low-density amorphous InGaZnO4 (5.53 g/cm³), Zn atom (bonded to 4 O; 3.28 Å from the defect) at an O vacancy (charge 0; the missing O was bonded to 3 In and 1 Ga; nearest metals In at 1.7 Å, Ga at 1.8 Å, In at 2.4 Å, In at 2.6 Å and Zn at 3.3 Å); HSE06 on r²SCAN geometries (remark: such values missed their lab check; a learned potential made the glass; the sign means little, as η is near 1); C_Q(⁶⁷Zn): -25.1 MHz
amorphous In-Ga-Zn oxide (In:Ga:Zn = 1:3:6), Zn atom (bonded to 4 O; 3.80 Å from the defect) at an O vacancy holding two H (charge +2; as one H on metal and a hydroxyl; the missing O was bonded to 1 In, 1 Ga and 2 Zn; nearest metals Ga at 1.9 Å, Zn at 2.0 Å, Zn at 2.2 Å, In at 3.1 Å and Ga at 3.5 Å); DFT (r2SCAN) (remark: such values missed their lab check; a learned potential made the glass; the sign means little, as η is near 1); C_Q(⁶⁷Zn): 13.5 MHz; η_Q: 0.94